Computed values

crystal	space group	system	functional	remark	result
intermetallic TiNbRe2	Fm-3m, cubic	-	r2SCAN meta-GGA	-	bulk modulus K 262 GPa
UMo6S8	R-3	-	HSE06 hybrid DFT	-	max. atomic moment 1.95 μB; magnetization 0.00 T
beryllium gallium oxide BeGa2O4	Pnma, orthorhombic	(2 0 1) surface plane	r2SCAN meta-GGA	-	surface energy per unit area 1.62 J m-2
Cu3H2	R-3c	-	r2SCAN meta-GGA	-	magnetization M 0.00 μ_B/atom
Zr2CBr2 MXene	-	spin-orbit: if heavy	r2SCAN meta-GGA	-	phonon-limited resistivity at 300 K along the most conductive direction (r2SCAN, with any spin-orbit correction) 35.05 μΩ·cm; resistivity along the most resistive direction divided by that along the least resistive (r²SCAN, any spin-orbit correction included) 207.60; ρph(77 K) from Ziman's formula (r2SCAN, with any SOC correction) 5.56 μΩ·cm; temperature coefficient of the phonon-limited resistivity at 300 K (r2SCAN, with any spin-orbit correction) 0.418 % per K; Drude relaxation time at 300 K (r2SCAN, with any spin-orbit correction) 22.7 fs; r²SCAN intraband plasma frequency with spin-orbit coupling correction, if any 2.03 eV
intermetallic PdPtCd2	P4/mmm, tetragonal	spin-orbit: if heavy	the bands' velocities (r²SCAN, with PBEsol's spin-orbit correction)	-	r²SCAN intraband plasma frequency with spin-orbit coupling correction, if any 6.82 eV
ordered CdSiAs0.5P1.5	C2, monoclinic	(3 0 -1) surface plane	r2SCAN meta-GGA	-	IP 5.43 eV
cobalt nickel phosphide CoNiP4	P21212, orthorhombic	-	DFT (PBEsol)	-	atomic volume 13.1 Å³/atom
Ba3Sn2SbO9	P-3m1, trigonal	-	r2SCAN meta-GGA	-	atomic volume 14.5 Å³/atom
rhenium aluminum silicide ReAlSi	I4mm, tetragonal	temperature: 300	Boltzmann equation in r²SCAN	-	orientationally averaged κ_lat at 300 K from r2SCAN 24.1 W/(m K); smallest principal value of the lattice thermal conductivity tensor at 300 K from the Boltzmann transport equation with r²SCAN 23.01 W/(m K); ratio of largest to smallest principal lattice thermal conductivity at 300 K from the phonon Boltzmann equation at the r²SCAN level 1.07; mean fractional phonon linewidth at T = 300 K from r²SCAN Boltzmann transport calculations 0.62 %; off-diagonal share of the lattice thermal conductivity at 300 K from r2SCAN Boltzmann transport 0.30 %
yttrium indium nitride YIn5N6	P3m1, trigonal	-	r2SCAN meta-GGA	-	magnetization M 0.00 μ_B/atom
Mg2Sn(CN2)N2	P-3m1	-	Slack's formula on r²SCAN's elastic constants	-	lattice thermal conductivity at 300 K from the Slack model 2.6 W/(m K)
α-La2W2O9	-	-	HSE06, with r²SCAN's spin-orbit correction	-	computed bandgap of the photodiode absorber 4.60 eV
manganese chloride MnCl2	Fd-3m, cubic	temperature: 300	r²SCAN+U+rVV10	without scattering by spins	maximum directional κL at 300 K from the r2SCAN+U phonon Boltzmann transport equation 2.76 W/(m K); directionally averaged isotopically pure lattice thermal conductivity κ_lat at 300 K from the Boltzmann transport equation with r²SCAN+U 2.78 W/(m K); κL along a at 300 K (BTE, r2SCAN+U) 2.76 W/(m K); lattice thermal conductivity along the b axis at 300 K (BTE, r2SCAN+U) 2.76 W/(m K); phonon thermal conductivity in the c direction at 300 K from the BTE with r2SCAN+U force constants 2.76 W/(m K)
Na3TaO4	P2/c	-	r²SCAN+rVV10	-	magnetization M 0.00 μ_B/atom
scandium gallium oxide ScGaO3	C2/m, monoclinic	-	HSE06 hybrid DFT	-	computed lowest direct bandgap 5.33 eV; computed Eg (with SOC) 5.33 eV